Calculated properties

At the r²SCAN level, SnInAg₂Ba [Imm2, no. 44] shows a barium 5p occupation number per atom of 6.0, a DOS-weighted average of E − EF over occupied Ba 5p states of -13.96 eV, a silver 4d occupation number per atom of 9.8, a DOS-weighted average of E − EF over occupied Ag 4d states of -4.93 eV, an indium 5s occupation number per atom of 1.4 and a DOS-weighted average of E − EF over occupied In 5s states of -5.45 eV.
According to r²SCAN, PuTlO [P4/nmm, no. 129] has a plutonium 5f occupation number per atom of 5.3, a DOS-weighted average of E − EF over occupied Pu 5f states of -1.06 eV, an oxygen 2p occupation number per atom of 4.6 and a DOS-weighted average of E − EF over occupied O 2p states of -5.30 eV.
At the r²SCAN level, Re₄GdSi₂ [Pnnm, no. 58] shows a gadolinium 5d occupation number per atom of 2.3, a DOS-weighted average of E − EF over occupied Gd 5d states of -3.04 eV, a gadolinium 4f occupation number per atom of 7.1, a DOS-weighted average of E − EF over occupied Gd 4f states of -4.79 eV, a rhenium 5d occupation number per atom of 6.0 and a DOS-weighted average of E − EF over occupied Re 5d states of -3.15 eV.
According to r2SCAN+rVV10, LaCaTe₂ [P4/mmm, no. 123] has a lanthanum 5d occupation number per atom of 2.3, a lanthanum 4f occupation number per atom of 0.2, a DOS-weighted average of E − EF over occupied La 4f states of -2.37 eV, a tellurium 5s occupation number per atom of 1.7, a DOS-weighted average of E − EF over occupied Te 5s states of -12.30 eV and a tellurium 5p occupation number per atom of 4.8.
At the r2SCAN+U level, Mn₂PO₄Cl [Pna2₁, no. 33] shows a chlorine 3p occupation number per atom of 5.7 and a DOS-weighted average of E − E_VBM over occupied Cl 3p states of -2.48 eV.
According to r²SCAN, Mg2CoIn [Cmcm] has a cobalt 3d occupation number per atom of 7.9, a DOS-weighted average of E − EF over occupied Co 3d states of -2.15 eV, an indium 5s occupation number per atom of 1.5, a DOS-weighted average of E − EF over occupied In 5s states of -5.87 eV, an indium 5p occupation number per atom of 3.2 and a DOS-weighted average of E − EF over occupied In 5p states of -2.62 eV.
At the r2SCAN+U level, Zr₂CeF₁₁ [Ibam, no. 72] shows a fluorine 2p occupation number per atom of 5.5 and a DOS-weighted average of E − E_VBM over occupied F 2p states of -5.65 eV.
According to r²SCAN, Sr2RhZn3Sn4 [P-4m2] has a rhodium 4d occupation number per atom of 8.7, a DOS-weighted average of E − EF over occupied Rh 4d states of -1.99 eV, a zinc 3d occupation number per atom of 10, a DOS-weighted average of E − EF over occupied Zn 3d states of -7.78 eV, a tin 5s occupation number per atom of 1.6 and a DOS-weighted average of E − EF over occupied Sn 5s states of -7.54 eV.
At the r2SCAN+U level, NbCoBaO₅ [C2/c, no. 15] shows an oxygen 2p occupation number per atom of 5.0 and a DOS-weighted average of E − E_VBM over occupied O 2p states of -2.41 eV.
According to r²SCAN, BiCaTlO₄ [Imma, no. 74] has a bismuth 6p occupation number per atom of 1.3, a DOS-weighted average of E − E_VBM over occupied Bi 6p states of -4.07 eV, an oxygen 2p occupation number per atom of 5.1 and a DOS-weighted average of E − E_VBM over occupied O 2p states of -2.79 eV.
According to r²SCAN, Pd₆La₂SbP [Pmmn, no. 59] has an antimony 5s occupation number per atom of 1.5, a DOS-weighted average of E − EF over occupied Sb 5s states of -10.51 eV, an antimony 5p occupation number per atom of 3.6, a DOS-weighted average of E − EF over occupied Sb 5p states of -3.65 eV, a phosphorus 3p occupation number per atom of 3.6 and a DOS-weighted average of E − EF over occupied P 3p states of -4.70 eV.
According to r²SCAN, Ba2IrPt3Sb4 [P-4m2] has an antimony 5s occupation number per atom of 1.7, a DOS-weighted average of E − EF over occupied Sb 5s states of -9.95 eV, an antimony 5p occupation number per atom of 3.6 and a DOS-weighted average of E − EF over occupied Sb 5p states of -3.85 eV.
At the r²SCAN level, Ag7PbF12 [Cm] shows a fluorine 2p occupation number per atom of 5.7 and a DOS-weighted average of E − EF over occupied F 2p states of -4.08 eV.
According to r²SCAN, In₃Pt₂Ti₂Y [Amm2, no. 38] has an yttrium 4d occupation number per atom of 2.2, a DOS-weighted average of E − EF over occupied Y 4d states of -2.93 eV, a titanium 3d occupation number per atom of 2.8, a DOS-weighted average of E − EF over occupied Ti 3d states of -2.07 eV, a platinum 5d occupation number per atom of 8.9 and a DOS-weighted average of E − EF over occupied Pt 5d states of -4.05 eV.
According to r²SCAN, Ag2Mn2AlS6 [C2/m] has a silver 4d occupation number per atom of 9.8, a DOS-weighted average of E − EF over occupied Ag 4d states of -3.68 eV, a manganese 3d occupation number per atom of 5.2, a DOS-weighted average of E − EF over occupied Mn 3d states of -3.59 eV, an aluminum 3p occupation number per atom of 1.7 and a sulfur 3p occupation number per atom of 4.8.
At the r²SCAN level, TlAsClF₃ [P-1, no. 2] shows a thallium 6s occupation number per atom of 2.0, a DOS-weighted average of E − E_VBM over occupied Tl 6s states of -2.45 eV, a thallium 6p occupation number per atom of 0.5, a DOS-weighted average of E − E_VBM over occupied Tl 6p states of -2.23 eV, an arsenic 4s occupation number per atom of 1.5 and a DOS-weighted average of E − E_VBM over occupied As 4s states of -7.46 eV.
At the r²SCAN level, Ag₂SrF₈ [I-4, no. 82] shows a silver 4d occupation number per atom of 8.9, a DOS-weighted average of E − E_VBM over occupied Ag 4d states of -2.78 eV, a fluorine 2p occupation number per atom of 5.6 and a DOS-weighted average of E − E_VBM over occupied F 2p states of -1.84 eV.
According to r²SCAN, Al₂Eu₃P₄ [C2/c, no. 15] has a europium 5d occupation number per atom of 1.4, a europium 4f occupation number per atom of 6.9, a DOS-weighted average of E − EF over occupied Eu 4f states of -0.38 eV, an aluminum 3p occupation number per atom of 1.8, a phosphorus 3p occupation number per atom of 3.9 and a DOS-weighted average of E − EF over occupied P 3p states of -3.30 eV.
According to r²SCAN, copper silver selenide (AgCuSe) [Cmcm, no. 63] has a silver 4d occupation number per atom of 9.8, a DOS-weighted average of E − E_VBM over occupied Ag 4d states of -4.75 eV, a copper 3d occupation number per atom of 9.8, a DOS-weighted average of E − E_VBM over occupied Cu 3d states of -2.78 eV, a selenium 4p occupation number per atom of 4.9 and a DOS-weighted average of E − E_VBM over occupied Se 4p states of -4.42 eV.
At the r²SCAN level, RuScAs [Ima2, no. 46] shows an arsenic 4p occupation number per atom of 3.7 and a DOS-weighted average of E − EF over occupied As 4p states of -4.50 eV.
According to r²SCAN, Pt₃Rh₂Fe₃ [Immm, no. 71] has an iron 3d occupation number per atom of 6.5, a DOS-weighted average of E − EF over occupied Fe 3d states of -3.57 eV, a rhodium 4d occupation number per atom of 8.3, a DOS-weighted average of E − EF over occupied Rh 4d states of -2.70 eV, a platinum 5d occupation number per atom of 9.0 and a DOS-weighted average of E − EF over occupied Pt 5d states of -3.78 eV.
At the r²SCAN level, Ga₅Zn₂Hf [C2/m, no. 12] shows a gallium 4p occupation number per atom of 2.3 and a DOS-weighted average of E − EF over occupied Ga 4p states of -3.92 eV.
According to r2SCAN+rVV10, C16H10ClNO2 [P-1] has a nitrogen 2p occupation number per atom of 3.6, a DOS-weighted average of E − E_VBM over occupied N 2p states of -5.78 eV, a chlorine 3p occupation number per atom of 5.0 and a DOS-weighted average of E − E_VBM over occupied Cl 3p states of -3.43 eV.
At the r²SCAN level, Al₄GaPd₃La₂ [P-4m2, no. 115] shows a gallium 4s occupation number per atom of 1.0, a DOS-weighted average of E − EF over occupied Ga 4s states of -6.76 eV, a gallium 4p occupation number per atom of 2.3, a DOS-weighted average of E − EF over occupied Ga 4p states of -3.05 eV, an aluminum 3p occupation number per atom of 2.1 and a DOS-weighted average of E − EF over occupied Al 3p states of -2.65 eV.